| Crystal | Symmetry | System | Theory | Remark | Result |
|---|---|---|---|---|---|
| wurtzite GaN | P63mc | P on N's site next to a vacancy of N, charge -1, atom: P with 4 Ga at 2.22 to 2.29 Å, part of the defect | r²SCAN ΔSCF | such values missed their lab check, which had only other elements | P 2p core-level binding energy shift relative to substitutional P on the Ga site in charge state +2 -6.38 eV; initial-state component of the P 2p XPS chemical shift, referenced to phosphorus substituting for gallium in the +2 charge state -5.80 eV; final-state contribution to the P 2p core-level shift relative to P on the Ga site in charge state +2 -0.58 eV |
| 4H-SiC | - | N–P defect pair ($\mathrm{N_{C}}$–$\mathrm{P_{C}}$), 4H polytype, charge 0, on the C site with 4 Si at 1.89 Å and the C site with 4 Si at 1.88 to 1.90 Å, atom: P with 4 Si at 2.15 to 2.29 Å, part of the defect | r²SCAN ΔSCF | such values missed their lab check, which had only other elements | P 2p core-level binding energy shift relative to substitutional P on the Si site in charge state +1 -3.73 eV; initial-state component of the P 2p XPS chemical shift, referenced to phosphorus substituting for silicon in the +1 charge state -3.58 eV; final-state contribution to the P 2p core-level shift relative to P on the Si site in charge state +1 -0.15 eV |
| ZB InP | - | P-site S ($\mathrm{S_{P}}$), charge +1, atom: P with 4 In at 2.54 to 2.58 Å, 4.2 Å from the defect | r²SCAN ΔSCF | such values missed their lab check, which had only other elements; one k-point can split like atoms by about 0.3 eV | P 2p core-electron binding energy shift (ΔCEBE) relative to the pristine lattice 0.29 eV; initial-state P 2p binding-energy shift with respect to the pristine crystal 0.29 eV; final-state term of the P 2p CLS (referenced to the defect-free bulk) 0.00 eV |
| corundum (Al$_2$O$_3$) | - | O-site P ($\mathrm{P_{O}}$), charge +1, atom: P with 1 O at 1.84 Å and 4 Al at 2.13 to 2.34 Å, part of the defect | HSE06 ΔSCF on r²SCAN geometries | such values missed their lab check, which had only other elements | P 2p core-level binding energy shift relative to substitutional P on the Al site in charge state +2 -6.89 eV |
| zinc-blende SiGe | F-43m | P on Ge's site next to interstitial H, an ordered alloy, charge 0, atom: P with 3 Si at 2.31 Å, part of the defect | HSE06 ΔSCF on r²SCAN geometries | such values missed their lab check, which had only other elements; one k-point can split like atoms by about 0.3 eV | P 2p core-level binding energy shift relative to substitutional P on the Ge site in charge state +1 -1.21 eV |
| alpha-quartz SiO$_2$ | - | P–Zr defect pair ($\mathrm{P_{Si}}$–$\mathrm{Zr_{Si}}$), charge +1, atom: P with 4 O at 1.51 to 1.54 Å, part of the defect | r²SCAN ΔSCF | such values missed their lab check, which had only other elements | P 2p core-level binding energy shift relative to substitutional P on the Si site in charge state +1 -0.47 eV; initial-state component of the P 2p XPS chemical shift, referenced to phosphorus substituting for silicon in the +1 charge state -0.42 eV; final-state contribution to the P 2p core-level shift relative to P on the Si site in charge state +1 -0.05 eV |
| Si2N2O | Cmc21 | F on O's site next to P on Si's site, charge -2, atom: P with 2 N at 1.78 to 1.81 Å and 1 Si at 2.25 Å, part of the defect | HSE06 ΔSCF on r²SCAN geometries | such values missed their lab check, which had only other elements | P 2p core-level binding energy shift relative to substitutional P on the Si site in charge state +1 -7.42 eV |
| 2H-WSe$_2$ | - | Cl–P defect pair ($\mathrm{Cl_{Se}}$–$\mathrm{P_{Se}}$), 2H polytype, at the measured lattice, charge 0, atom: P with 3 W at 2.43 Å, part of the defect | PBEsol ΔSCF on r²SCAN geometries | such values missed their lab check, which had only other elements | P 2p core-level binding energy shift relative to substitutional P on the Se site in charge state -1 0.46 eV |